Simulation summary

Cd3Hg3Se2Te2S2 in Cm / MS1 (remark: doubtful: it includes the strain energy of another functional's geometry) / ΔH_mix relative to Cd3Hg3Se2Te4 (Cm) and Cd3Hg3Se2S4 (Cm) 11.48 meV atom⁻¹